Computed values

LiLa2FeO6 (R-3), Cr substituting for Li, 1 in 4 by PBEsol (remark: not the ground state) => calculated ε(lowest unoccupied) − ε(highest occupied) 0.000 eV